amorphous In-Ga-O with In:Ga = 1:5, O atom (neighbours Ga at 1.83 Å (which has 4 O), Ga at 1.90 Å (5 O), In at 2.11 Å (6 O)), non-defective cell, melt-quench realization 5, spectrum broadened by 1 eV, photon energies calibrated using the experimental ZnO peak | r2SCAN with a full core hole (remark: such values missed their lab check; a learned potential made the glass) | E_onset (O K-edge, σ = 0.25 Mb): 532.45 eV | center of gravity of the O K-edge absorption from 528 to 548 eV: 539.04 eV | position of the 1st of 4 absorption peaks at the O K edge: 533.8 eV | O K-edge photoabsorption peak location (no. 2 of 4): 537.9 eV | O K-edge photoabsorption peak location (no. 3 of 4): 539.3 eV | O K-edge XANES peak energy (peak 4 of 4): 545.1 eV
amorphous In-Ga-Zn oxide (In:Ga:Zn = 3:2:1), O atom (neighbours Ga at 1.81 Å (which has 4 O), Zn at 1.94 Å (3 O), In at 2.09 Å (5 O); 2.86 Å from the defect) at an O vacancy (charge 0; the missing O was bonded to 1 Ga and 3 Zn; nearest metals Zn at 1.6 Å, Ga at 1.7 Å, Zn at 2.3 Å, Zn at 2.5 Å and In at 3.2 Å), 1 eV broadening, energy scale calibrated to ZnO's measured peak | r2SCAN with half a core hole (remark: such values missed their lab check; a learned potential made the glass) | E_onset (O K-edge, σ = 0.25 Mb): 532.18 eV | center of gravity of the O K-edge absorption from 528 to 548 eV: 538.85 eV | position of the 1st of 3 absorption peaks at the O K edge: 534.5 eV | O K-edge photoabsorption peak location (no. 2 of 3): 537.9 eV | O K-edge photoabsorption peak location (no. 3 of 3): 544.1 eV
InGaZnO4 quenched into the amorphous state at 270 K ps⁻¹, O atom (neighbours In at 2.03 Å (which has 5 O), In at 2.04 Å (5 O), In at 2.36 Å (6 O); 3.99 Å from the defect) at an O vacancy (charge 0; the missing O was bonded to 1 In, 1 Ga and 2 Zn; nearest metals In at 1.6 Å, Zn at 1.8 Å, Ga at 2.3 Å, Zn at 2.8 Å and Ga at 3.4 Å), 1 eV broadening, energies calibrated against the measured ZnO peak | LAK with a full core hole on r2SCAN geometries (remark: such values missed their lab check; a learned potential made the glass) | E_onset (O K-edge, σ = 0.25 Mb): 530.86 eV | center of gravity of the O K-edge absorption from 528 to 548 eV: 538.36 eV | position of the 1st of 3 absorption peaks at the O K edge: 532.5 eV | O K-edge photoabsorption peak location (no. 2 of 3): 537.5 eV | O K-edge photoabsorption peak location (no. 3 of 3): 544.0 eV
amorphous Ga-Zn-O with Ga:Zn = 5:1, O atom (neighbours Ga at 1.85 Å (which has 4 O), Ga at 1.88 Å (3 O), Zn at 2.18 Å (5 O); 2.71 Å from the defect) at an O vacancy (charge 0; the missing O was bonded to 3 Ga; nearest metals Ga at 1.5 Å, Ga at 1.9 Å, Ga at 2.5 Å, Ga at 3.1 Å and Ga at 3.5 Å), 1 eV broadening, energies calibrated against the measured ZnO peak | r2SCAN with a full core hole (remark: such values missed their lab check; a learned potential made the glass) | E_onset (O K-edge, σ = 0.25 Mb): 532.27 eV | center of gravity of the O K-edge absorption from 528 to 548 eV: 538.28 eV | position of the 1st of 2 absorption peaks at the O K edge: 534.3 eV | O K-edge photoabsorption peak location (no. 2 of 2): 537.2 eV
amorphous In-Zn-O with In:Zn = 2:1, O atom (neighbours In at 2.09 Å (which has 4 O), In at 2.15 Å (6 O), In at 2.16 Å (3 O); 2.3 Å from the defect) at an O vacancy (charge 0; the missing O was bonded to 2 In and 2 Zn; nearest metals In at 1.7 Å, Zn at 2.2 Å, In at 2.4 Å, Zn at 2.6 Å and Zn at 3.3 Å), 1 eV broadening, energies calibrated against the measured ZnO peak | r2SCAN with a full core hole (remark: such values missed their lab check; a learned potential made the glass) | E_onset (O K-edge, σ = 0.25 Mb): 530.57 eV | center of gravity of the O K-edge absorption from 528 to 548 eV: 538.12 eV | position of the 1st of 4 absorption peaks at the O K edge: 533.1 eV | O K-edge photoabsorption peak location (no. 2 of 4): 537.1 eV | O K-edge photoabsorption peak location (no. 3 of 4): 540.9 eV | O K-edge XANES peak energy (peak 4 of 4): 544.8 eV
amorphous Ga-Zn-O with Ga:Zn = 1:5, O atom (neighbours Zn at 1.96 Å (which has 4 O), Zn at 2.03 Å (4 O), Zn at 2.05 Å (4 O), Zn at 2.10 Å (4 O)), non-defective cell, melt-quench realization 2, spectrum broadened by 1 eV, photon energies calibrated using the experimental ZnO peak | r2SCAN with a full core hole (remark: such values missed their lab check; a learned potential made the glass) | E_onset (O K-edge, σ = 0.25 Mb): 531.66 eV | center of gravity of the O K-edge absorption from 528 to 548 eV: 538.39 eV | position of the 1st of 2 absorption peaks at the O K edge: 533.7 eV | O K-edge photoabsorption peak location (no. 2 of 2): 537.5 eV
amorphous In2O3, O atom (neighbours In at 2.08 Å (which has 4 O), In at 2.11 Å (5 O), In at 2.17 Å (6 O)), defect-free, quenched sample 7, 1 eV broadening, energy scale calibrated to ZnO's measured peak | LAK with a full core hole on r2SCAN geometries (remark: such values missed their lab check; a learned potential made the glass) | E_onset (O K-edge, σ = 0.25 Mb): 530.96 eV | center of gravity of the O K-edge absorption from 528 to 548 eV: 537.76 eV | position of the 1st of 3 absorption peaks at the O K edge: 533.2 eV | O K-edge photoabsorption peak location (no. 2 of 3): 537.5 eV | O K-edge photoabsorption peak location (no. 3 of 3): 546.3 eV
amorphous mixed oxide of indium, gallium and zinc in the atomic proportions 2:1:1, random O atom, defectless | r2SCAN with half a core hole (remark: such values missed their lab check; a learned potential made the glass) | photon energy at which the O K-edge absorption cross-section rises to 0.25 Mb (mean of 64 sites, 1 eV broadening, calibrated on the experimental ZnO peak): 531.78 eV | lowest site-resolved O K-edge NEXAFS onset (64 sites, threshold of 0.25 Mb, spectra broadened by 1 eV and calibrated to the experimental peak of ZnO): 530.72 eV | upper end of the range of oxygen K-edge onsets across 64 sites (defined at 0.25 Mb, 1 eV spectral broadening, energy axis calibrated with the measured ZnO peak): 533.10 eV | O K-edge NEXAFS onset scatter (1σ, N = 64 sites): 0.48 eV | average O K-edge NEXAFS onset energy (7 sites each bonded to 2 In and 1 Ga, 0.25 Mb cross-section criterion, 1 eV broadening, aligned using the experimental ZnO peak): 531.80 eV | site-averaged O K-edge XANES onset energy (8 sites with 2 In, 1 Ga, and 1 Zn nearest neighbors, 0.25 Mb cross-section criterion, 1 eV broadening, energy scale aligned with the measured ZnO peak): 531.89 eV